| compound | system | method | remark | bond length d(C-H) [Å] | bond length d(C-N) [Å] | d_C-C [Å] | vertical offset Δz from the highest non-H atom of the pre-adsorption surface [Å] |
|---|---|---|---|---|---|---|---|
| monoclinic ZrO2(-111) hydroxylated to 4.5 bridged OH groups/nm² | C atom (bonded to 2 H, N and C; one of 4 alike) of intact adsorbed SiH2(NEt2)2, surface coverage 0.75 nm⁻² | r²SCAN+rVV10 | a bond of the surface opens | 1.09 | 1.48 | 1.52 | 1.5 |